First-principles data

trigonal CsCo2As2 (space group P-3m1, no. 164); r²SCAN; shear modulus 26 GPa; Young's modulus 66 GPa
orthorhombic tungsten(IV) oxide (space group Pnma, no. 62); r2SCAN+U; shear modulus 135 GPa; Young's modulus 341 GPa
rhombohedral Ca2Mg2Zn15 (space group R-3m, no. 166); r²SCAN; shear modulus 43 GPa; Young's modulus 109 GPa
PbBe15O16 (space group P3); r²SCAN; shear modulus 111 GPa; Young's modulus 274 GPa
trigonal Zr2H3Se (space group P-3m1, no. 164); GGA-PBEsol; shear modulus 30 GPa; Young's modulus 77 GPa
monoclinic PaTa2B3O12 (space group C2/c, no. 15); r²SCAN; shear modulus 132 GPa; Young's modulus 339 GPa
CsSr2LaNi8P8 (space group P4/nmm); GGA-PBEsol; shear modulus 38 GPa; Young's modulus 97 GPa
orthorhombic Zr4O5N2 (space group Fmm2, no. 42); r²SCAN; shear modulus 101 GPa; Young's modulus 260 GPa
Ta2CAs (space group P63/mmc); r²SCAN; shear modulus 137 GPa; Young's modulus 343 GPa
hexagonal Zr6SiB11 (space group P-62m, no. 189); r²SCAN; shear modulus 198 GPa; Young's modulus 462 GPa
orthorhombic copper(II) metasilicate (CuSiO3) (space group Pmma, no. 51); r2SCAN+U; shear modulus 29 GPa; Young's modulus 73 GPa
rhombohedral LuTa2N2 (space group R-3m, no. 166); r²SCAN; shear modulus 128 GPa; Young's modulus 330 GPa
rhombohedral YFe3 (space group R-3m, no. 166); r²SCAN; shear modulus 55 GPa; Young's modulus 142 GPa
rhombohedral Cu3VTeS3 (space group R3m, no. 160); r2SCAN+rVV10; shear modulus 28 GPa; Young's modulus 71 GPa
rhombohedral Ge5Te4I (space group R-3m, no. 166); r2SCAN+rVV10; shear modulus 15 GPa; Young's modulus 41 GPa
Mg2HgTe3 (space group I-4m2); r²SCAN; shear modulus 14 GPa; Young's modulus 36 GPa
tetragonal PbSn2O6 (space group P42/mnm, no. 136); r²SCAN; shear modulus 81 GPa; Young's modulus 211 GPa
HfTaAl6 (space group I4mm); r²SCAN; shear modulus 94 GPa; Young's modulus 226 GPa
orthorhombic HfTiGe4 (space group F222, no. 22); r²SCAN; shear modulus 87 GPa; Young's modulus 211 GPa
tetragonal CsGaSnTe4 (space group P4/n, no. 85); r2SCAN+rVV10; shear modulus 5 GPa; Young's modulus 11 GPa
tetragonal CoZn2Sn (space group P42/mnm, no. 136); r2SCAN+rVV10; shear modulus 52 GPa; Young's modulus 134 GPa
tetragonal ruthenium tetraphosphide (RuP4) (space group P41212, no. 92); r²SCAN; shear modulus 113 GPa; Young's modulus 273 GPa
orthorhombic BaAg8 (space group Cmcm, no. 63); r²SCAN; shear modulus 19 GPa; Young's modulus 51 GPa
Mg6MnO8 (space group Fm-3m); r2SCAN+U; shear modulus 114 GPa; Young's modulus 274 GPa
rhombohedral Rb2Ba2FeNb3O12 (space group R3m, no. 160); r2SCAN+U; shear modulus 68 GPa; Young's modulus 173 GPa
tetragonal La2Sn2O5S2 (space group I4/mmm, no. 139); r²SCAN; shear modulus 51 GPa; Young's modulus 133 GPa
tetragonal Y2Cu3Al5 (space group P4mm, no. 99); r²SCAN; shear modulus 55 GPa; Young's modulus 140 GPa
rhombohedral Na2Ta4O11 (space group R-3c, no. 167); r2SCAN+U; shear modulus 57.9 GPa; Young's modulus 156 GPa
TiV5N3 (space group Cm); r²SCAN; shear modulus 144 GPa; Young's modulus 368 GPa
monoclinic Na2SnS3 (space group C2/m, no. 12); r2SCAN+rVV10; shear modulus 32 GPa; Young's modulus 77 GPa
tetragonal Ca3PbS4 (space group I4/mmm, no. 139); r2SCAN+rVV10; shear modulus 39 GPa; Young's modulus 97 GPa
rhombohedral MgHfS3 (space group R-3, no. 148); r²SCAN; shear modulus 37 GPa; Young's modulus 97 GPa